Computed values

formula	case	functional	remark	Ni 2p3/2 binding energy (referenced to the Fermi level, calibrated to one measured line) [eV]
NiSi(010) (clean surface, Pnma indexing, b = shortest axis)	surface Ni atom (bonded to 5 Si, and to 2 C of the adsorbate; 0.1 Å above the adsorbate-free surface's top heavy atom) beside reacted Pt(MeCp)Me3 (split into C2H6Pt (on Ni and Si), C6H7 (on Ni and Si) and CH3 (on Si)), θ = 0.89 nm⁻²	RPBE ΔSCF on r2SCAN+rVV10 geometries	its lab check passed, but had no case like this; the thin slab distorts; the surface is metastable, as it has a lower form; its calibration, in a metal, may not carry over; other products may be lower	852.81